First-principles data

Crystal & Symmetry & Theory & Formation energy [eV/atom] \\
\hline
hexagonal C$_{2}$MoW & P$\bar{6}$m2, No. 187 & r²SCAN & -0.17 \\